- W (wolfram) [Im-3m], free-standing (111) nanofilm (thickness 0.73 nm), [1-21] transport, 8 ML slab, 300 K: PBEsol on rescaled r²SCAN geometries (remark: not checked against measurements; functionals differ widely on its moments) ballistic conductance per unit width for a Fermi level shift of -0.2 eV 4.29 G₀/nm, ballistic conductance per unit width for a Fermi level shift of -0.1 eV 5.26 G₀/nm, ballistic conductance per unit width for a Fermi level shift of +0.1 eV 6.13 G₀/nm, ballistic conductance per unit width for a Fermi level shift of +0.2 eV 4.94 G₀/nm
- Rh (elemental rhodium) [Fm-3m], free-standing (111) nanofilm (thickness 1.76 nm), 8-atomic-layer slab, ordered O adsorption on the top side at a coverage of 8 × 10¹⁴ atoms/cm², conduction along [1-21] at 300 K: RPBE on rescaled r²SCAN geometries (remark: not checked against measurements; functionals differ widely on its moments) G_ball/W 35.1 G₀/nm, area-specific ballistic conductance G_bal/A 1.53 ×10¹⁵ S/m², ballistic conductance per area normalized to the bulk value 0.677, (σ/τ)/(σ/τ)_bulk at equal constant τ 0.481
- intermetallic PtAl [P2_13], free-standing (100) nanofilm (thickness 1.71 nm), thickness: 14 atomic layers, termination on both faces: Al/Pt cut 0.92 Å above the next Al/Pt layer, temperature: 300 K, current direction: more conductive in-plane <100>: PBEsol + non-self-consistent spin-orbit coupling on rescaled r²SCAN geometries (remark: not checked against measurements) ballistic conductance per unit width for a Fermi level shift of -0.2 eV 5.14 G₀/nm, ballistic conductance per unit width for a Fermi level shift of -0.1 eV 4.30 G₀/nm, ballistic conductance per unit width for a Fermi level shift of +0.1 eV 5.16 G₀/nm, ballistic conductance per unit width for a Fermi level shift of +0.2 eV 5.67 G₀/nm
- MoP (molybdenum monophosphide) [P-6m2], free-standing (0001) nanofilm (thickness 1.75 nm), thickness 11 atomic layers, two P-terminated surfaces, T = 300 K, I ∥ [1-100]: r²SCAN (remark: not checked against measurements) ballistic conductance per unit width for a Fermi level shift of -0.2 eV 8.79 G₀/nm, ballistic conductance per unit width for a Fermi level shift of -0.1 eV 9.38 G₀/nm, ballistic conductance per unit width for a Fermi level shift of +0.1 eV 13.7 G₀/nm, ballistic conductance per unit width for a Fermi level shift of +0.2 eV 13.5 G₀/nm
- Ru (elemental ruthenium) [P6_3/mmc], free-standing (10-10) nanofilm (thickness 0.7 nm), 6-layer slab, Ru-terminated on both sides with an as-cut outer interlayer spacing of 0.78 Å, ordered O adlayer on the top surface at 8.7 atoms/nm², transport along [0001] at 300 K: RPBE on rescaled r²SCAN geometries (remark: not checked against measurements; functionals differ widely on its moments) ballistic conductance per unit width for a Fermi level shift of -0.2 eV 5.87 G₀/nm, ballistic conductance per unit width for a Fermi level shift of -0.1 eV 6.06 G₀/nm, ballistic conductance per unit width for a Fermi level shift of +0.1 eV 6.80 G₀/nm, ballistic conductance per unit width for a Fermi level shift of +0.2 eV 6.61 G₀/nm
- CoSi2 (cobalt disilicide) [Fm-3m], free-standing (110) nanofilm (thickness 0.75 nm), [001] transport, 4 ML slab, 300 K: PBEsol on rescaled r²SCAN geometries (remark: not checked against measurements) ballistic conductance per unit width for a Fermi level shift of -0.2 eV 6.64 G₀/nm, ballistic conductance per unit width for a Fermi level shift of -0.1 eV 6.34 G₀/nm, ballistic conductance per unit width for a Fermi level shift of +0.1 eV 7.00 G₀/nm, ballistic conductance per unit width for a Fermi level shift of +0.2 eV 6.51 G₀/nm
- Ir (iridium) [Fm-3m], free-standing (110) nanofilm (thickness 1.09 nm), 8-atomic-layer slab, ordered H adsorption on the top side at a coverage of 9.5 × 10¹⁴ atoms/cm², conduction along [1-10] at 300 K: PBEsol + non-self-consistent spin-orbit coupling on rescaled r²SCAN geometries (remark: not checked against measurements) G_ball/W 20.9 G₀/nm, area-specific ballistic conductance G_bal/A 1.50 ×10¹⁵ S/m², ballistic conductance per area normalized to the bulk value 0.771, (σ/τ)/(σ/τ)_bulk at equal constant τ 0.509
- CoSi (cobalt monosilicide) [P2_13], free-standing (100) nanofilm (thickness 2.41 nm), 44 atomic layers, both surfaces Co/Si-terminated and cut 0.87 Å above the next Co/Si plane, T = 300 K, transport along the lower-conductivity in-plane <100> direction: r²SCAN (remark: not checked against measurements; magnetic here, unlike the bulk, perhaps spuriously; functionals differ widely on its moments) G_ball/W 3.81 G₀/nm, area-specific ballistic conductance G_bal/A 0.123 ×10¹⁵ S/m², ballistic conductance per area normalized to the bulk value 1.86, (σ/τ)/(σ/τ)_bulk at equal constant τ 1.85, majority-spin ballistic conductance fraction G_maj/(G_maj + G_min) 45 %
- IrSi (iridium monosilicide) [Pnma], free-standing (100) nanofilm (thickness 1.11 nm), 12 atomic layers thick, terminated on each side by Si 1.00 Å above the next Ir plane before relaxation, current in the [001] direction at 300 K: RPBE on rescaled r²SCAN geometries (remark: not checked against measurements) ballistic conductance per unit width for a Fermi level shift of -0.2 eV 7.00 G₀/nm, ballistic conductance per unit width for a Fermi level shift of -0.1 eV 7.02 G₀/nm, ballistic conductance per unit width for a Fermi level shift of +0.1 eV 8.57 G₀/nm, ballistic conductance per unit width for a Fermi level shift of +0.2 eV 8.06 G₀/nm
- RhAl (rhodium aluminide) [Pm-3m], free-standing (111) nanofilm (thickness 3.01 nm), thickness 35 atomic layers, two Al-terminated surfaces, T = 300 K, I ∥ [10-1]: PBEsol + non-self-consistent spin-orbit coupling on rescaled r²SCAN geometries (remark: not checked against measurements) ballistic conductance per unit width for a Fermi level shift of -0.2 eV 15.3 G₀/nm, ballistic conductance per unit width for a Fermi level shift of -0.1 eV 15.9 G₀/nm, ballistic conductance per unit width for a Fermi level shift of +0.1 eV 14.8 G₀/nm, ballistic conductance per unit width for a Fermi level shift of +0.2 eV 15.9 G₀/nm
- Mo (molybdenum) [Im-3m], free-standing (110) nanofilm (thickness 0.67 nm), 3-atomic-layer slab, ordered H adsorption on the top side at a coverage of 7.1 × 10¹⁴ atoms/cm², conduction along [001] at 300 K: RPBE on rescaled r²SCAN geometries (remark: not checked against measurements) ballistic conductance per unit width for a Fermi level shift of -0.2 eV 10.5 G₀/nm, ballistic conductance per unit width for a Fermi level shift of -0.1 eV 10.0 G₀/nm, ballistic conductance per unit width for a Fermi level shift of +0.1 eV 11.4 G₀/nm, ballistic conductance per unit width for a Fermi level shift of +0.2 eV 11.6 G₀/nm
- intermetallic IrAl [Pm-3m], free-standing (110) nanofilm (thickness 2.33 nm), [1-10] transport, 11 ML slab, 300 K: PBEsol on rescaled r²SCAN geometries (remark: not checked against measurements) ballistic conductance per unit width for a Fermi level shift of -0.2 eV 9.00 G₀/nm, ballistic conductance per unit width for a Fermi level shift of -0.1 eV 8.23 G₀/nm, ballistic conductance per unit width for a Fermi level shift of +0.1 eV 8.00 G₀/nm, ballistic conductance per unit width for a Fermi level shift of +0.2 eV 9.20 G₀/nm
- Ta (elemental tantalum) [Im-3m], free-standing (110) nanofilm (thickness 0.7 nm), 3-atomic-layer slab, ordered Cl adsorption on the top side at a coverage of 6.5 × 10¹⁴ atoms/cm², conduction along [1-1-1] at 300 K: r²SCAN (remark: not checked against measurements) G_ball/W 9.38 G₀/nm, area-specific ballistic conductance G_bal/A 1.04 ×10¹⁵ S/m², ballistic conductance per area normalized to the bulk value 0.607, (σ/τ)/(σ/τ)_bulk at equal constant τ 0.424, G_bal/G_bal,clean along the same crystal direction 0.724
- Cu (copper) [Fm-3m], free-standing (110) nanofilm (thickness 0.51 nm), [001] transport, 4 ML slab, 300 K: RPBE on rescaled r²SCAN geometries (remark: not checked against measurements) ballistic conductance per unit width for a Fermi level shift of -0.2 eV 6.75 G₀/nm, ballistic conductance per unit width for a Fermi level shift of -0.1 eV 7.03 G₀/nm, ballistic conductance per unit width for a Fermi level shift of +0.1 eV 7.51 G₀/nm, ballistic conductance per unit width for a Fermi level shift of +0.2 eV 7.72 G₀/nm
- Au (gold) [Fm-3m], free-standing (111) nanofilm (thickness 1.19 nm), [10-1] transport, 5 ML slab, 300 K: RPBE on rescaled r²SCAN geometries (remark: not checked against measurements) ballistic conductance per unit width for a Fermi level shift of -0.2 eV 13.6 G₀/nm, ballistic conductance per unit width for a Fermi level shift of -0.1 eV 13.9 G₀/nm, ballistic conductance per unit width for a Fermi level shift of +0.1 eV 14.1 G₀/nm, ballistic conductance per unit width for a Fermi level shift of +0.2 eV 14.1 G₀/nm
- TaN (tantalum(III) nitride) [P-6m2], free-standing (11-20) nanofilm (thickness 1.76 nm), [1-100] transport, 12 ML slab, 300 K: PBEsol on rescaled r²SCAN geometries (remark: not checked against measurements) ballistic conductance per unit width for a Fermi level shift of -0.2 eV 4.60 G₀/nm, ballistic conductance per unit width for a Fermi level shift of -0.1 eV 3.98 G₀/nm, ballistic conductance per unit width for a Fermi level shift of +0.1 eV 3.65 G₀/nm, ballistic conductance per unit width for a Fermi level shift of +0.2 eV 3.93 G₀/nm
- WSi2 (tungsten silicide) [I4/mmm], free-standing (101) nanofilm (thickness 2.97 nm), 30 atomic layers thick, terminated on each side by Si 0.99 Å above the next W plane before relaxation, current in the [010] direction at 300 K: PBEsol on rescaled r²SCAN geometries (remark: not checked against measurements) ballistic conductance per unit width for a Fermi level shift of -0.2 eV 14.6 G₀/nm, ballistic conductance per unit width for a Fermi level shift of -0.1 eV 12.2 G₀/nm, ballistic conductance per unit width for a Fermi level shift of +0.1 eV 9.02 G₀/nm, ballistic conductance per unit width for a Fermi level shift of +0.2 eV 7.83 G₀/nm
- RuAl (ruthenium monoaluminide) [Pm-3m], free-standing (110) nanofilm (thickness 1.9 nm), [1-10] transport, 9 ML slab, 300 K: PBEsol on rescaled r²SCAN geometries (remark: not checked against measurements; functionals differ widely on its moments) ballistic conductance per unit width for a Fermi level shift of -0.2 eV 24.8 G₀/nm, ballistic conductance per unit width for a Fermi level shift of -0.1 eV 23.8 G₀/nm, ballistic conductance per unit width for a Fermi level shift of +0.1 eV 20.6 G₀/nm, ballistic conductance per unit width for a Fermi level shift of +0.2 eV 17.4 G₀/nm
- NiAl (nickel monoaluminide) [Pm-3m], free-standing (100) nanofilm (thickness 0.43 nm), thickness 3 atomic layers, two Al-terminated surfaces, T = 300 K, I ∥ [010]: PBEsol on rescaled r²SCAN geometries (remark: not checked against measurements) ballistic conductance per unit width for a Fermi level shift of -0.2 eV 7.27 G₀/nm, ballistic conductance per unit width for a Fermi level shift of -0.1 eV 7.94 G₀/nm, ballistic conductance per unit width for a Fermi level shift of +0.1 eV 8.58 G₀/nm, ballistic conductance per unit width for a Fermi level shift of +0.2 eV 8.77 G₀/nm
- TiN (titanium(III) nitride) [Fm-3m], free-standing (100) nanofilm (thickness 0.64 nm), 3-atomic-layer slab, ordered F adsorption on the top side at a coverage of 5.6 × 10¹⁴ atoms/cm², conduction along [001] at 300 K: PBEsol on rescaled r²SCAN geometries (remark: not checked against measurements) G_ball/W 7.04 G₀/nm, area-specific ballistic conductance G_bal/A 0.864 ×10¹⁵ S/m², ballistic conductance per area normalized to the bulk value 0.763, (σ/τ)/(σ/τ)_bulk at equal constant τ 0.645, G_bal/G_bal,clean along the same crystal direction 0.797
- NiSi2 (nickel disilicide) [Fm-3m], free-standing (111) nanofilm (thickness 0.62 nm), 6 atomic layers thick, terminated on each side by Si 0.78 Å above the next Ni plane before relaxation, ordered top-side Cl adsorption at 8×10¹⁴ atoms/cm², [10-1] transport at 300 K: PBEsol on rescaled r²SCAN geometries (remark: not checked against measurements) ballistic conductance per unit width for a Fermi level shift of -0.2 eV 6.98 G₀/nm, ballistic conductance per unit width for a Fermi level shift of -0.1 eV 7.08 G₀/nm, ballistic conductance per unit width for a Fermi level shift of +0.1 eV 3.76 G₀/nm, ballistic conductance per unit width for a Fermi level shift of +0.2 eV 3.38 G₀/nm
- MoSi2 (moly disilicide) [I4/mmm], free-standing (001) nanofilm (thickness 1.17 nm), 9 atomic layers thick, terminated on each side by Si 1.29 Å above the next Mo plane before relaxation, ordered top-side F adsorption at 9.7×10¹⁴ atoms/cm², [010] transport at 300 K: RPBE on rescaled r²SCAN geometries (remark: not checked against measurements) G_ball/W 5.43 G₀/nm, area-specific ballistic conductance G_bal/A 0.356 ×10¹⁵ S/m², ballistic conductance per area normalized to the bulk value 3.19, (σ/τ)/(σ/τ)_bulk at equal constant τ 2.31, G_bal/G_bal,clean along the same crystal direction 1.50
- Pt (platinum) [Fm-3m], free-standing (111) nanofilm (thickness 4.07 nm), [10-1] transport, 18 ML slab, 300 K: r²SCAN on rescaled PBEsol geometries (remark: not checked against measurements) ballistic conductance per unit width for a Fermi level shift of -0.2 eV 97.1 G₀/nm, ballistic conductance per unit width for a Fermi level shift of -0.1 eV 99.4 G₀/nm, ballistic conductance per unit width for a Fermi level shift of +0.1 eV 80.2 G₀/nm, ballistic conductance per unit width for a Fermi level shift of +0.2 eV 68.7 G₀/nm
- Co (cobalt metal) [Fm-3m], free-standing (111) nanofilm (thickness 0.8 nm), [10-1] transport, 4 ML slab, 300 K: PBEsol (remark: not checked against measurements; a lower magnetic state may have been missed) G_ball/W 13.2 G₀/nm, area-specific ballistic conductance G_bal/A 1.28 ×10¹⁵ S/m², ballistic conductance per area normalized to the bulk value 0.768, (σ/τ)/(σ/τ)_bulk at equal constant τ 0.892, majority-spin ballistic conductance fraction G_maj/(G_maj + G_min) 43 %
- Al (aluminium) [Fm-3m], free-standing (111) nanofilm (thickness 2.3 nm), [1-21] transport, 10 ML slab, 300 K: r²SCAN (remark: not checked against measurements) G_ball/W 36.1 G₀/nm, area-specific ballistic conductance G_bal/A 1.21 ×10¹⁵ S/m², ballistic conductance per area normalized to the bulk value 0.853, (σ/τ)/(σ/τ)_bulk at equal constant τ 0.709
- ruthenium silicide Ru2Si [Pnma], free-standing (100) nanofilm (thickness 0.44 nm), 10 atomic layers thick, terminated on each side by Ru 0.18 Å above the next Si plane before relaxation, current in the [010] direction at 300 K: PBEsol + non-self-consistent spin-orbit coupling on rescaled r²SCAN geometries (remark: not checked against measurements; functionals differ widely on its moments) G_ball/W 5.64 G₀/nm, area-specific ballistic conductance G_bal/A 0.999 ×10¹⁵ S/m², ballistic conductance per area normalized to the bulk value 1.37, (σ/τ)/(σ/τ)_bulk at equal constant τ 0.967
- Ag (metallic silver) [Fm-3m], free-standing (100) nanofilm (thickness 3.08 nm), [011] transport, 15 ML slab, 300 K: PBEsol + non-self-consistent spin-orbit coupling on rescaled r²SCAN geometries (remark: not checked against measurements) G_ball/W 35.4 G₀/nm, area-specific ballistic conductance G_bal/A 0.903 ×10¹⁵ S/m², ballistic conductance per area normalized to the bulk value 0.977, (σ/τ)/(σ/τ)_bulk at equal constant τ 0.940
- WC (tungsten monocarbide) [P-6m2], free-standing (11-20) nanofilm (thickness 1.17 nm), [1-100] transport, 8 ML slab, 300 K: PBEsol on rescaled r²SCAN geometries (remark: not checked against measurements; functionals differ widely on its moments) ballistic conductance per unit width for a Fermi level shift of -0.2 eV 4.70 G₀/nm, ballistic conductance per unit width for a Fermi level shift of -0.1 eV 4.53 G₀/nm, ballistic conductance per unit width for a Fermi level shift of +0.1 eV 6.23 G₀/nm, ballistic conductance per unit width for a Fermi level shift of +0.2 eV 6.15 G₀/nm
- NbAs (niobium monoarsenide) [I4_1md], free-standing (100) nanofilm (thickness 0.52 nm), [001] transport, 3 ML slab, 300 K: PBEsol on rescaled r²SCAN geometries (remark: not checked against measurements) G_ball/W 1.88 G₀/nm, area-specific ballistic conductance G_bal/A 0.283 ×10¹⁵ S/m², ballistic conductance per area normalized to the bulk value 12.7, (σ/τ)/(σ/τ)_bulk at equal constant τ 7.51, majority-spin ballistic conductance fraction G_maj/(G_maj + G_min) 55 %
- CuAl2 (copper dialuminide) [I4/mcm], free-standing (101) nanofilm (thickness 0.75 nm), 12 atomic layers thick, terminated on each side by Al 0.34 Å above the next Cu plane before relaxation, ordered top-side H adsorption at 4.3×10¹⁴ atoms/cm², [010] transport at 300 K: r²SCAN (remark: not checked against measurements) G_ball/W 4.66 G₀/nm, area-specific ballistic conductance G_bal/A 0.482 ×10¹⁵ S/m², ballistic conductance per area normalized to the bulk value 0.519, (σ/τ)/(σ/τ)_bulk at equal constant τ 0.303, G_bal/G_bal,clean along the same crystal direction 0.717
- NiSi (nickel monosilicide) [Pnma], free-standing (010) nanofilm (thickness 0.67 nm), 4-atomic-layer slab, ordered N adsorption on the top side at a coverage of 3.5 × 10¹⁴ atoms/cm², conduction along [001] at 300 K: PBEsol on rescaled r²SCAN geometries (remark: not checked against measurements) G_ball/W 2.79 G₀/nm, area-specific ballistic conductance G_bal/A 0.325 ×10¹⁵ S/m², ballistic conductance per area normalized to the bulk value 0.636, (σ/τ)/(σ/τ)_bulk at equal constant τ 0.327, G_bal/G_bal,clean along the same crystal direction 0.668
- NbP (niobium monophosphide) [I4_1md], free-standing (100) nanofilm (thickness 0.67 nm), [001] transport, 4 ML slab, 300 K: RPBE on rescaled r²SCAN geometries (remark: not checked against measurements) G_ball/W 2.38 G₀/nm, area-specific ballistic conductance G_bal/A 0.274 ×10¹⁵ S/m², ballistic conductance per area normalized to the bulk value 10.4, (σ/τ)/(σ/τ)_bulk at equal constant τ 8.47